| formula | system | functional | remark | Si Bader charge (ground state) [e] | Si Bader charge (core-hole state, incl. hole charge) [e] |
|---|---|---|---|---|---|
| Si(100)-(2×1) with one NH<sub>2</sub> and one H coadsorbed on each dimer in a non-alternating arrangement along the row | surface Si atom (bonded to N and Si, and to F and N of the adsorbate; 0.4 Å below the adsorbate-free surface's top heavy atom) beside reacted NF3 (split into N (on Si) and 3 × F (on Si)), adsorbed at an areal density of 0.85/nm² | r2SCAN on r2SCAN+rVV10 geometries | other products may be lower | 2.35 | 2.00 |